First-principles data

clean silicon (001) 2×1 surface with SB steps of the rebonded type, reaction GeH4(g) → GeH3* + H* (dissociative adsorption) at two neighbouring rebonded atoms at a step's foot (bare Si and bare Si), surface cell area 4.73 nm² by rev-vdW-DF2//r2SCAN+rVV10 (remark: r2SCAN+rVV10 missed its lab check on barriers; a structure isn't fully relaxed; its electronic state is in doubt; the steps were kept buckled, though a level form with spins is lower in some methods) → reverse barrier 2.00 eV
otherwise bare Si(001)-(2×1) with one Ge atom immediately beneath the site, reaction SiH3* → SiH2* + H* (decomposition of an adsorbed fragment; the group's H moves to a surface Si atom that is three or more bonds from its site, and its Si atom bonds to a surface Si atom that is bonded to its site) at the two atoms of one dimer (Si-SiH3 and Si-H), surface cell area 2.36 nm² by HSE06-D3(BJ)//r2SCAN+rVV10 (remark: r2SCAN+rVV10 missed its lab check on barriers; a bare dimer is flat rather than buckled in some state; a spin crossing wasn't calculated; a structure isn't fully relaxed; its electronic state is in doubt; the product isn't quite the equation's) → reverse barrier from an intermediate 0.42 eV
Si dangling bond back-bonded to three C atoms near the interface of SiO$_2$ on the polar faces of 4H-SiC (model 3), 0.6 Å into the 4H-SiC from interface 1, the Si face, (0001), of 4H-SiC against SiO2, total charge +1, reaction: Si-H + H on an anion → bare Si + H2 by HISS (remark: one path at one site in one model; the same calculation in HSE06 missed its lab check) → reverse barrier 0.53 eV
low-cristobalite SiO$_2$(101) carrying 4.9 single silanol (≡Si–OH) sites per nm², etch step (*O)3Ti(OH) + HCl(g) → (*O)3TiCl + H2O(g) (HCl replacing OH; Ti in place of the reacting Si atom), 1.63 nm² supercell by RPBE//r2SCAN+rVV10 (remark: r2SCAN+rVV10 missed its lab check on barriers; a higher saddle may lie on the way; the saddle covers only a later part of the step; the saddle covers only part of the step) → backward activation energy E$_a$,b (adsorbed products as reference) 0.36 eV
an O vacancy near the interface of amorphous HfO2 on amorphous In3GaZn2O8, 2.0 Å into the amorphous HfO2 from interface 1, total charge +1, reaction: H in the O vacancy → the vacancy + H on a nearby anion by r2SCAN meta-GGA (remark: one path at one site in one model; may include a change elsewhere in the stack; the products have a lower arrangement; not checked against measurements) → reverse barrier 0.33 eV, reaction energy (negative = exothermic) 1.54 eV
near-interface dangling-bond defect on a Si atom bonded to three other Si atoms, in HfO$_2$/SiO$_2$ on (001) silicon, 0.4 Å into the Si from interface 1, the upper (001) face of Si against SiO2, total charge 0, reaction: Si-H → bare Si + H in a nearby bond by r2SCAN meta-GGA (remark: one path at one site in one model; the products have a lower arrangement; the same calculation in HSE06 missed its lab check) → reverse barrier 0.66 eV, reaction energy (negative = exothermic) 1.76 eV
O3≡Si• dangling bond near the SiO$_2$/Si$_{0.5}$Ge$_{0.5}$(001) interface, with the Si$_{0.5}$Ge$_{0.5}$ pseudomorphically strained to Si, 3.6 Å into the amorphous SiO2 from interface 2, total charge 0, reaction: Si• + H2O → Si-OH + H by r2SCAN+rVV10 (remark: one path at one site in one model; an end point may not be fully relaxed; not checked against measurements) → reverse barrier 0.76 eV
near-interface Si dangling bond with three O neighbours in SiO$_2$/Si(001) (model 2), 2.6 Å into the amorphous SiO2 from interface 1, total charge 0, reaction: Si-H → bare Si + H on a nearby anion by HSE06 hybrid DFT (remark: one path at one site in one model; the products have a lower arrangement; this method missed its lab check) → reverse barrier 0.90 eV, reaction energy (negative = exothermic) 2.73 eV
AlN(0001), with NH2 on three in four of the top Al atoms and NH3 on the rest, etch step *Al + *NH2 + HF(g) + HF(g) → *Al-F + HF(g) + NH3(g) (HF turning NH2 into NH3, with a second HF as the proton's relay), 1.00 nm² cell by RPBE//r2SCAN+rVV10 (remark: not checked against measurements; a higher saddle may lie on the way; the polar slab has an unscreened field; the saddle covers only a later part of the step; the saddle covers only part of the step) → backward activation energy E$_a$,b (adsorbed products as reference) 0.45 eV
Si dangling bond (Si₂O back-bonds) near the interface of SiO$_2$ with Si$_{0.75}$Ge$_{0.25}$(001) strained to the Si lattice, 0.7 Å into the Si0.75Ge0.25 from interface 2, total charge 0, reaction: Si-H + HF → Si-F + H2 by HISS (remark: one path at one site in one model; an end point may not be fully relaxed; the products have a lower arrangement; not checked against measurements) → reverse barrier 1.67 eV, reaction energy (negative = exothermic) -0.22 eV
O vacancy in the vicinity of the a-InGaZnO$_4$/a-SiO$_2$ interface, 0.1 Å into the amorphous SiO2 from interface 2, total charge +2, reaction: H in the O vacancy + H on a nearby anion → the vacancy + H2 by HSE06 hybrid DFT (remark: one path at one site in one model; the end was held apart, and is no minimum; a doubtful saddle; no saddle lies above both ends; not checked against measurements) → reverse barrier 0.00 eV
regular Si-N bond near the interface of Si3N4 on the polar faces of GaN, 1.1 Å into the amorphous Si3N4 from interface 2, the N face, (000-1), of GaN against Si3N4, total charge 0, reaction: Si-N + H2O → Si-OH + H-N by RPBE (remark: one path at one site in one model; the bonds that change differ from those named; an end point may not be fully relaxed; may include a change elsewhere in the stack; more than one step, with one saddle converged; the path dips below its end; not checked against measurements) → reverse barrier 1.33 eV